{"compound": "interstitial H near the interface of Si3N4 on the polar faces of Al0.25Ga0.75N", "system": "3.6 Å into the Al0.25Ga0.75N from interface 1, the metal face, (0001), of Al0.25Ga0.75N against Si3N4, bonded to 1 N at charge +1, bonded to 1 Al + 2 Ga at charge -1", "method": "TASK", "remark": "one site in one model; a metastable level in HSE06; the H stays a proton, with its electrons on the stack's own atoms; the same calculation in HSE06 missed its lab check", "thermodynamic charge-state transition energy (+1/0) from the valence band top of Al0.25Ga0.75N [eV]": 3.14}
{"compound": "fluorinated wz-ZnO(10-10) (11.9 F/nm²) with adsorbed HBr", "system": "coverage 0.75 per nm², reacted: split into Br (on Zn) and H (on O), 1 Br-H bond opened", "method": "RPBE-D3//r²SCAN+rVV10", "remark": "not checked against measurements; the surface is metastable, as it has a lower form; other products may be lower", "reactive adsorption energy relative to the gas-phase molecule (negative = exothermic) [eV]": -0.86}
{"compound": "N adatom on a freestanding InSe monolayer", "method": "HSE06", "remark": "the same atoms are lower as another defect; not checked against measurements", "binding energy of the free neutral atom to the sheet (positive if bound) [eV]": 1.00}
{"compound": "amorphous indium-zinc oxide (2:1 In:Zn)", "system": "Zn atom (bonded to 4 O at 1.92 to 2.05 Å), defect-free, melt-quenched sample 1", "method": "r²SCAN with semicore states", "remark": "such values missed their lab check; a learned potential made the glass", "⁶⁷Zn quadrupole coupling C_Q (eQV_zz/h) [MHz]": -19.1}
{"compound": "gaseous SnF3Cl", "system": "name: chlorotrifluorotin", "method": "PBE0-D3(BJ)//ωB97X-D3(BJ)", "remark": "not checked against measurements", "vertical IE [eV]": 13.14, "adiabatic ionisation potential (AIP) [eV]": 12.38, "VEA [eV]": 1.46, "AEA [eV]": 2.55, "VDE (anion) [eV]": 3.92}
{"compound": "scission of Ir(CH2CHCH2)3* into Ir(CH2CHCH2)2(CH2CCH2)* and H* on the (011) face of IrSi terminated by Si (axes b < a < c)", "method": "r²SCAN+rVV10//rev-vdW-DF2", "remark": "the same calculation in rev-vdW-DF2 missed its lab check", "forward barrier E_a,fwd, referenced to the adsorbed reactant [eV]": 1.31, "apparent activation barrier, referenced to the gas-phase reactant [eV]": -1.31}
{"compound": "a-SiO2 with 4.1 OH/nm²", "system": "reaction O-H* + (O)2GaEt* → (O)3Ga* + C2H6 (later ligand exchange; following O-H* + GaEt3 → O-GaEt2* + C2H6 and then O-H* + O-GaEt2* → (O)2GaEt* + C2H6; the grafted Ga is bonded to two O of the surface), A = 1.45 nm² per surface cell", "method": "transition-state theory on RPBE//r²SCAN+rVV10", "remark": "r2SCAN+rVV10 missed its lab check on barriers; may be largely strain; one patch of a glass that a learned potential made", "log10(k/s⁻¹) at 100 °C": -11.7, "log10(k/s⁻¹) at 200 °C": -6.7, "log10(k/s⁻¹) at 300 °C": -3.3, "log10(k/s⁻¹) at 400 °C": -1.0}
{"compound": "clean α-Al2O3(0001) surface", "system": "ordered monolayer of the thiol C11H24OS (R-SH → RS* + H*, R = 11-hydroxyundecyl, H* on a surface anion)", "method": "rev-vdW-DF2", "remark": "this kind of calculation missed its lab check", "packing density with the lowest energy per molecule among 2.56, 3.41 and 5.11 [molecules/nm²]": 3.41}